formula; space group; case; method; remark; result
zinc silicon nitride; R3m, #160; +1.6% biaxial strain in the (0001) plane, other dimensions held; PBE+D3(BJ); -; "mean nearest-neighbour (NN) spacing 1.794 Å; smallest first-neighbour distance of nitrogen 1.659 Å; distance from N to its farthest first-shell neighbor 2.124 Å"
Pt2NiCu9; P4/mmm; +2.4% shear strain between [001] and [100]; DFT (PBEsol); -; "mean nearest-neighbour (NN) spacing 2.508 Å; smallest first-neighbour distance of platinum 2.560 Å; distance from Pt to its farthest first-shell neighbor 2.625 Å"
antimony(III) telluride; -; two-dimensional (2D) nanosheet, -3% biaxial strain in its plane; DFT (PBEsol); -; "mean nearest-neighbour (NN) spacing 2.986 Å; thickness between the outermost atoms 7.568 Å; smallest first-neighbour distance of antimony 2.953 Å; distance from Sb to its farthest first-shell neighbor 3.119 Å"
BiSbTe3; -; two-dimensional (2D) nanosheet, -1% biaxial strain in its plane; DFT (PBEsol); -; "mean nearest-neighbour (NN) spacing 3.005 Å; thickness between the outermost atoms 7.515 Å; smallest first-neighbour distance of bismuth 3.047 Å; distance from Bi to its farthest first-shell neighbor 3.193 Å"
ordered Zr0.5Ti0.5SnTe4; -; two-dimensional (2D) nanosheet; DFT (PBEsol); -; "mean nearest-neighbour (NN) spacing 2.807 Å; thickness between the outermost atoms 3.592 Å; unit-cell parameter a 6.808 Å; cell length b 7.974 Å; ⟨d⟩ from the Te site to its 3 NNs 2.888 Å"
Nb5Si3; I4/mcm; +3% biaxial strain in the (001) plane, other dimensions held; DFT (PBEsol); -; "mean nearest-neighbour (NN) spacing 2.606 Å; smallest first-neighbour distance of niobium 2.620 Å; distance from Nb to its farthest first-shell neighbor 3.282 Å"
CeZrNi4; F-43m, #216; -3% biaxial strain in the (001) plane, other dimensions held; DFT (PBEsol); -; "mean nearest-neighbour (NN) spacing 2.528 Å; smallest first-neighbour distance of zirconium 2.812 Å; distance from Zr to its farthest first-shell neighbor 2.959 Å"
Ba2PdO3; Immm; +3% biaxial strain in the (001) plane, other dimensions held; r2SCAN meta-GGA; -; "mean nearest-neighbour (NN) spacing 2.271 Å; smallest first-neighbour distance of palladium 2.063 Å; distance from Pd to its farthest first-shell neighbor 2.114 Å"
ordered Hg0.8Zn0.2S; R3m, #160; -2.4% biaxial strain in the (10-10) plane, other dimensions held; DFT (PBE); -; "mean nearest-neighbour (NN) spacing 2.475 Å; smallest first-neighbour distance of sulfur 2.315 Å; distance from S to its farthest first-shell neighbor 2.546 Å"
LaYNb2O8; C2, #5; +2.25% shear strain between [001] and [010]; DFT (PBE); -; "mean nearest-neighbour (NN) spacing 1.969 Å; smallest first-neighbour distance of niobium 1.857 Å; distance from Nb to its farthest first-shell neighbor 1.913 Å"
zirconium germanate; Cmmm, #65; on the lattice of TiGeO4; DFT (PBEsol); -; "mean nearest-neighbour (NN) spacing 1.868 Å; ⟨d⟩ from the Zr site to its 6 NNs 2.008 Å"
InSbOF5; C2/m, #12; +2.25% shear strain between [001] and [010]; DFT (PBEsol); -; "mean nearest-neighbour (NN) spacing 1.983 Å; smallest first-neighbour distance of fluorine 1.907 Å; distance from F to its farthest first-shell neighbor 2.209 Å"
Mo4FeCoB4; P4/m, #83; +2% biaxial strain in the (110) plane, other dimensions held; DFT (PBE); -; "mean nearest-neighbour (NN) spacing 2.141 Å; smallest first-neighbour distance of cobalt 2.292 Å; distance from Co to its farthest first-shell neighbor 2.321 Å"
CoCuSn2; P-3m1, #164; -1.5% biaxial strain in the (11-20) plane, other dimensions held; r2SCAN meta-GGA; -; "mean nearest-neighbour (NN) spacing 2.532 Å; smallest first-neighbour distance of cobalt 2.505 Å; distance from Co to its farthest first-shell neighbor 2.563 Å"
BaPbZr2O6; P4/mmm; on the lattice of BaPbTi2O6; DFT (PBE); -; "mean nearest-neighbour (NN) spacing 2.157 Å; ⟨d⟩ from the Zr site to its 6 NNs 1.996 Å"
Mg3Ag13; P4mm, #99; -3% biaxial strain in the (001) plane, other dimensions held; DFT (PBEsol); -; "mean nearest-neighbour (NN) spacing 2.791 Å; smallest first-neighbour distance of magnesium 2.791 Å; distance from Mg to its farthest first-shell neighbor 2.860 Å"
ordered HgS0.5Te0.5; R3m, #160; -; DFT (PBEsol); doubtful; "mean nearest-neighbour (NN) spacing 2.615 Å; c 21.59 Å"
ordered W0.5Mo0.5N; P3m1, #156; +2.25% uniaxial strain along [0001], other dimensions held; DFT (PBEsol); -; "mean nearest-neighbour (NN) spacing 2.017 Å; smallest first-neighbour distance of nitrogen 2.003 Å; distance from N to its farthest first-shell neighbor 2.073 Å"
CuSnO2; -; two-dimensional (2D) nanosheet, +0.8% biaxial strain in its plane; DFT (PBEsol); -; "mean nearest-neighbour (NN) spacing 2.010 Å; thickness between the outermost atoms 1.496 Å; smallest first-neighbour distance of oxygen 1.933 Å; distance from O to its farthest first-shell neighbor 1.933 Å"
SbB2N3; P3m1, #156; on the lattice of AlB2N3; rev-vdW-DF2; -; "mean nearest-neighbour (NN) spacing 1.712 Å; mean radius of the first coordination shell around the antimony site 2.153 Å"
WTiSi2; Pm, #6; +1.6% uniaxial strain along [100], other dimensions held; DFT (PBEsol); -; "mean nearest-neighbour (NN) spacing 2.533 Å; smallest first-neighbour distance of silicon 2.513 Å; distance from Si to its farthest first-shell neighbor 2.668 Å"
LuBiGa2O6; P4/mmm, #123; on the lattice of LuBiAl2O6; DFT (PBEsol); -; "mean nearest-neighbour (NN) spacing 1.999 Å; ⟨d⟩ from the Ga site to its 6 NNs 1.854 Å"
Hf2TaSe6; -; two-dimensional (2D) nanosheet, +0.8% biaxial strain in its plane; DFT (PBE); -; "mean nearest-neighbour (NN) spacing 2.649 Å; thickness between the outermost atoms 3.217 Å; smallest first-neighbour distance of selenium 2.622 Å; distance from Se to its farthest first-shell neighbor 2.696 Å"
Ta2NbC3; Immm, #71; +3.6% shear strain between [100] and [010]; DFT (PBE); -; "mean nearest-neighbour (NN) spacing 2.234 Å; smallest first-neighbour distance of tantalum 2.231 Å; distance from Ta to its farthest first-shell neighbor 2.241 Å"
TaNb2S6; -; two-dimensional (2D) nanosheet; DFT (PBE); -; "mean nearest-neighbour (NN) spacing 2.458 Å; thickness between the outermost atoms 3.195 Å; unit-cell parameter a 3.381 Å; cell length b 17.61 Å; ⟨d⟩ from the S site to its 3 NNs 2.486 Å"
ordered AlAs0.5Sb0.5; R3m, #160; +2.4% shear strain between [0001] and [1-100]; DFT (PBEsol); -; "mean nearest-neighbour (NN) spacing 2.516 Å; smallest first-neighbour distance of arsenic 2.466 Å; distance from As to its farthest first-shell neighbor 2.536 Å"
SnGe2Te3; P-3m1, #164; +2% biaxial strain in the (0001) plane, other dimensions held; DFT (PBEsol); -; "mean nearest-neighbour (NN) spacing 3.026 Å; smallest first-neighbour distance of tin 3.151 Å; distance from Sn to its farthest first-shell neighbor 3.151 Å"
RbFeCl3; P63/mmc, #194; +2% biaxial strain in the (0001) plane, other dimensions held; r2SCAN meta-GGA; -; "mean nearest-neighbour (NN) spacing 2.712 Å; smallest first-neighbour distance of chlorine 2.482 Å; distance from Cl to its farthest first-shell neighbor 2.482 Å"
cubic aluminium phosphide; -; on the lattice of GaP; DFT-LDA; -; "mean nearest-neighbour (NN) spacing 2.337 Å; ⟨d⟩ from the Al site to its 4 NNs 2.337 Å"
Ga3P2As; P3m1, #156; +3% shear strain between [11-20] and [0001]; DFT (PBEsol); -; "mean nearest-neighbour (NN) spacing 2.365 Å; smallest first-neighbour distance of gallium 2.352 Å; distance from Ga to its farthest first-shell neighbor 2.446 Å"
Fe2PtNi; I4/mmm, #139; on the lattice of Fe2CoNi; DFT (PBEsol); -; "mean nearest-neighbour (NN) spacing 2.467 Å; ⟨d⟩ from the Pt site to its 12 NNs 2.482 Å"
Sr3Zr2O7; I4/mmm, #139; on the lattice of Sr3Ru2O7; r2SCAN meta-GGA; -; "mean nearest-neighbour (NN) spacing 2.113 Å; ⟨d⟩ from the Zr site to its 6 NNs 1.999 Å"